Computed values

Hf2IrNi3Si4 (P-4m2), Zr atom occupying a Hf lattice site, on 1 of 8 sublattice sites
functional: r²SCAN
substitution energy: -0.36 eV

MoAl5 (R-3c), Au atom occupying a Mo lattice site, on 1 of 8 sublattice sites
functional: BEEF-vdW
substitution energy: 2.20 eV

Lu2ZnO4 (C2/m), Er atom occupying a Lu lattice site (site 2 of 2), on 1 of 8 sublattice sites
functional: MACE-MPA-0 (machine-learned potential)
substitution energy: 0.14 eV

Ca2Sn3O8 (C2/m), Ga atom occupying a Sn lattice site (site 1 of 2), on 1 of 6 sublattice sites
functional: r²SCAN+rVV10
remark: doubtful: it includes the strain energy of another functional's geometry
substitution energy: 1.88 eV